formula  space group  functional  result
Ba2Ni3  P-3m1  DFT-r2SCAN  electronic density of states near the Fermi level (within about 0.4 eV) 0.961 states/eV per atom
HfZr2Se3Te3  P31m  r2SCAN+D3(BJ)  electronic density of states near the Fermi level (within about 0.4 eV) 0.182 states/eV per atom; max. Γ phonon freq. (computed cell) 230.3 cm^-1; mixing energy relative to ZrSeTe and HfSeTe in the P3m1 structure -0.036 meV/atom
In6BiSbTe4  C2/m  OFR2  electronic density of states near the Fermi level (within about 0.4 eV) 0.333 states/eV per atom
NbWO4  Pm  r2SCAN+D3(BJ)  electronic density of states near the Fermi level (within about 0.4 eV) 0.399 states/eV per atom; max. Γ phonon freq. (computed cell) 733.7 cm^-1